Simulation summary

PBEsol on HSE06 geometries gives a substitutional Ag atom in cubic diamond (C) (charge -2, spin 1/2, about Cs symmetry, nucleus: Ag with 12 C at 1.90 to 2.59 Å, part of the defect, 1.91 Å from the atom with the most spin) (remark: transition-metal guests' couplings missed their lab check; the orbital term is left out, and may be large) an anisotropic ¹⁰⁷Ag hyperfine constant b (A∥ = a + 2b) of -33.4 MHz.

r2SCAN on HSE06 geometries gives Ag on Ga's site in β-Ga2O3 (C2/m) (charge +1, spin 1/2, on the Ga site with 6 O at a mean 2.00 Å, about C1 symmetry, nucleus: Ag with 6 O at 1.98 to 2.22 Å, part of the defect, 2.15 Å from the atom with the most spin) (remark: transition-metal guests' couplings missed their lab check; the orbital term is left out, and may be large) an anisotropic ¹⁰⁷Ag hyperfine constant b (A∥ = a + 2b) of -21.0 MHz.

DD-PBE0 on HSE06 geometries predicts that Ag substituting for Si in 3C-SiC (F-43m) (3C polytype, charge -1, spin 1, about C3v symmetry, nucleus: Ag with 4 C at 2.12 to 2.15 Å, part of the defect, 2.15 Å from the atom with the most spin) (remark: transition-metal guests' couplings missed their lab check; the orbital term is left out, and may be large) has an anisotropic ¹⁰⁷Ag hyperfine constant b (A∥ = a + 2b) of 10.5 MHz.

DD-PBE0 on HSE06 geometries gives interstitial Ag in β-Si3N4 (P63/m) (charge -2, spin 1/2, about Cs symmetry, nucleus: Ag with 6 N at 2.55 to 2.89 Å and 5 Si at 2.63 to 2.92 Å, part of the defect, 2.7 Å from the atom with the most spin) (remark: transition-metal guests' couplings missed their lab check; this charge is never the stable one) an anisotropic ¹⁰⁷Ag hyperfine constant b (A∥ = a + 2b) of 2.87 MHz.